First-principles data

[r2SCAN] Ru_Co substitutional defect at the coincidence-site interface of B20-type CoSi(001) and Ti-terminated TiN(111), one solute atom per 1.15 nm², matched at 6:15 surface cells, rotated by 0°, TiN strained by 1.5% and -2.4% (remark: not checked against measurements; an idealized interface, with no sites tried inside the TiN; r2SCAN probably overstates its magnetism; the host has moments that may be an artifact; the interface was relaxed in a higher electronic state; the conductor would break within itself first): free-surface segregation energy from a substitutional site in bulk CoSi (negative if bound), solute on the CoSi fracture surface = -0.48 eV